First-principles data

Co2YSi2 [I4/mmm] / DFT-r2SCAN / volume 14.4 Å³ per atom
TiZrHf2N2 [Amm2], neutral Hf-on-Zr antisite defect, 24-atom supercell, elemental reference states / r2SCAN+SOC (remark: doubtful: it includes the strain energy of another functional's geometry) / formation energy 0.03 eV
SnAu9(100) slab [C2/m], 14.0 Å slab / DFT-PBEsol / work function 5.11 eV
In2ZnS2Se2 [P1], P incorporated on the S sublattice (site 2 of 2), site fraction 1/10 / DFT-r2SCAN / lattice constant a 5.604 Å / lattice constant b 5.656 Å / lattice constant c 6.948 Å / mean distance from the doped site to its 3 nearest neighbours 2.462 Å / change in volume per atom 0.473 %
InBa3O [Pm-3m] / DFT-PBEsol / density of states within about 0.4 eV of the Fermi level 0.785 states/eV per atom / shear modulus (Hill average) 17.52 GPa / Young's modulus (Hill average) 45.30 GPa / elastic constant C11 57.12 GPa / elastic constant C12 26.00 GPa / elastic constant C44 18.97 GPa
Al2Zr3(100) slab [P42/mnm], 3.8 Å slab / DFT-PBEsol / density of states within about 0.2 eV of the Fermi level 1.442 states/eV per atom
germanium(IV) nitride [P31c], Re incorporated on the Ge sublattice (site 2 of 2), site fraction 1/12 / DFT (LDA) (remark: doubtful) / calculated widest gap near the Fermi level 1.477 eV
AgV2O6(100) slab [P-1], 13.8 Å slab / HISS / largest spin moment on one atom 0.606 μB
Ni3Ta2 [P4/nmm] / MACE-MPA-0 (machine-learned potential) / formation energy -0.28 eV per atom
Fe5ZrHf4 [P4/mmm] / DFT-PBEsol / formation energy -0.35 eV per atom
Ga2In2P3As [P1], neutral Ga-on-In antisite defect (site 1 of 4), 32-atom supercell, elemental reference states / revTPSS (remark: doubtful: it includes the strain energy of another functional's geometry) / formation energy -0.43 eV
Al5B2P2As5 [R3m] / DFT-r2SCAN / lattice constant a 3.799 Å / lattice constant c 65.88 Å
NiCs4As2 [R-3m], neutral missing Cs atom (4-fold site), cell size N_atoms = 28 / GAM / net spin moment of the cell 7 μB / largest spin moment on one atom 0.762 μB
HfSnSe2Te2 [C2/m], (100) surface, 6.2 Å film / DFT-HSE06 / density of states within about 0.2 eV of the Fermi level 0.152 states/eV per atom
NaCl-type scandium monoselenide, Mo incorporated on the Sc sublattice, site fraction 1/16 / rev-vdW-DF2 (remark: doubtful: it includes the strain energy of another functional's geometry) / substitution energy 3.80 eV
ZrLaSbO6 [P312] / DFT-PBEsol / bulk modulus 134 GPa
In4CdSb4S(11-20) slab [R3m], 4.5 Å slab / r2SCAN+D3(BJ)-ATM / electron affinity 3.63 eV
Ga4In2Te5Se, 2D form / DFT (LDA) (remark: doubtful) / ionization potential 5.29 eV
Ba6MoW3O18 [R3] / GAM / hole mass (harmonic mean over directions) 5.421 m_e
Ga3MnLa3Ge2 [P-62m] / DFT-PBEsol (remark: not the ground state) / net magnetic moment 0.30 μB per atom
AuNi3Sb8(0001) slab [R-3], 3.6 Å slab / DFT-r2SCAN / surface energy 0.52 J/m²
Ru2Co7Cu7 [P3m1], Fe substituting for Co (site 6 of 7), 14.3% Fe / TASK / density of states within about 0.4 eV of the Fermi level 0.634 states/eV per atom / spin polarisation near the Fermi level -41.57 % / net spin moment of the cell 14.1 μB / largest spin moment on one atom 3.055 μB
calcium pyroniobate(110) slab [C2/m], 16.4 Å slab / DFT-PBEsol / surface energy 0.75 J/m²
Ti2Ge [I4/mmm], (001) surface, 14.3 Å film / TM / work function 3.68 eV
Hf2PbBaO6 [Imm2] / DFT (LDA) / formation energy -3.44 eV per atom
CaSc2In3 [P4/mmm], (101) surface, 13.6 Å film / PET-OMAD-S (machine-learned potential) / surface energy 1.03 J/m²
IrLa2Ge3 [P6/mmm], Cu incorporated on the Ir sublattice, site fraction 1/4 / DFT-r2SCAN / lattice constant a 8.526 Å / lattice constant c 4.365 Å / mean distance from the doped site to its 3 nearest neighbours 2.407 Å / change in volume per atom -0.242 %
Mn2Fe3VGe2N2 [Fmm2] / DFT-r2SCAN / density of states within about 0.4 eV of the Fermi level 0.618 states/eV per atom / spin polarisation near the Fermi level -37.92 % / largest spin moment on one atom 2.966 μB
zinc-blende aluminium antimonide, B incorporated on the Al sublattice, site fraction 1/27 / DFT-HSE06 / substitution energy 2.27 eV
CuAg2SbTe4(100) slab [I-42m], 15.5 Å slab / SevenNet-l3i5 (machine-learned potential) / surface energy 0.26 J/m²
NbVTaTiO8 [Pmm2] / MACE-MPA-0 (machine-learned potential) / volume 18.9 Å³ per atom
damiaoite (In2Pt), Ge incorporated on the In sublattice, site fraction 1/16 / DFT-HSE06 / substitution energy 0.55 eV